Calculated properties

- InAl2GaP3As (Pm): PBEsol+D3(BJ) (remark: doubtful: it includes the strain energy of another functional's geometry) excess enthalpy over a mechanical mixture of Pm InGa3P3As and Pm InAl3P3As -2.942 meV atom⁻¹